Calculated properties

| formula | case | functional | remark | vertical level above valence band of Si0.75Ge0.25 (charge +1 to 0) [eV] | relaxation energy after the vertical transition (charge +1 to 0) [eV] | vertical level above valence band of Si0.75Ge0.25 (charge 0 to +1) [eV] | relaxation energy after the vertical transition (charge 0 to +1) [eV] | mass-weighted displacement ΔQ between the charge states (+1/0) [amu^½ Å] |
|---|---|---|---|---|---|---|---|---|
| SiO2/Si0.75Ge0.25(110) interface with the Si0.75Ge0.25 strained to Si | Si dangling bond (backed by three Si, a centre of the Pb family) near the interface, 0.8 Å into the Si0.75Ge0.25 from interface 2 | HSE | one site in one model; one charge is only metastable; this method failed its lab check on Si and SiC | 0.18 | 0.22 | -0.26 | 0.22 | 2.1 |